BEEF-vdW gives the (110) facet of TaPt<sub>8</sub> (I4/mmm, no. 139) (slab thickness = 5.9 Å) a DOS near E<sub>F</sub> (about ±0.2 eV) of 0.956 states/eV per atom.